isolated system of one neutral beryllium atom and one neutral cobalt atom, lowest potential curve found, separated-atom asymptote set to zero by scalar-relativistic MP2 (remark: not checked against measurements) => interaction energy at a separation of 0.1 Å 7789.0 eV, interaction energy at a separation of 0.125 Å 5446.9 eV, interaction energy at a separation of 0.15 Å 3988.0 eV, interaction energy at a separation of 0.2 Å 2303.1 eV, interaction energy at a separation of 0.25 Å 1416.0 eV, interaction energy at a separation of 0.3 Å 916.9 eV
clean W(110), pentakis(dimethylamido)tantalum adsorbed on a full inhibitor layer of (dimethylamino)trimethylsilane (bound by SiMe3(NMe2) → SiC5H14N* + ½ H2; 2.0 per nm²), less one molecule per cell,, at a gas pressure of 10 Pa, in a 1.48 nm² simulation cell by transition-state theory on r2SCAN+rVV10 (remark: not checked against measurements; its electronic state is in doubt; with estimated vibrations) => log10 of the equilibrium site occupancy (fraction of sites) by the intact molecule at 250 °C, neglecting reactions -3.8
amorphous InGaZnO4 of low density (5.24 g/cm³), In atom (neighbours O at 2.08, 2.10, 2.14, 2.20, 2.46 and 2.61 Å; nearest metal Ga at 3.03 Å; 4.34 Å from the defect) at an O vacancy (charge +1; the missing O was bonded to 2 In and 1 Zn; nearest metals Zn at 1.9 Å, In at 2.3 Å, In at 2.5 Å, Ga at 3.1 Å and Ga at 3.8 Å) by r²SCAN (remark: not checked against measurements; a learned potential made the glass; this method's Ga and In couplings were 30 to 70% too small in two measured radicals; the isotropic part lacks core polarization; this form is never the stable one in HSE06) => isotropic hyperfine interaction with the indium-115 nucleus 157 MHz, principal value of A(¹¹⁵In) with the smallest magnitude 153 MHz, ¹¹⁵In HFCC (intermediate-magnitude principal component) 154 MHz, A_max(¹¹⁵In) (hyperfine principal value of largest magnitude) 165 MHz
amorphous Al2O3 with 7.2×10¹⁴ OH/cm², reaction WF6 → WF5* + F*, at a gas pressure of 10 Pa, in a 1.11 nm² simulation cell by transition-state theory on rev-vdW-DF2//r2SCAN+rVV10 (remark: this method missed its lab check on sticking probabilities; a higher saddle may lie on the way; includes a surface proton's move; one patch of a glass that a learned potential made; other bonds change too; the saddle may be that of another motion; the slab has a lower form) => log10 of the first-order rate constant for reaction of the adsorbed species, in s⁻¹, at 250 °C 10.4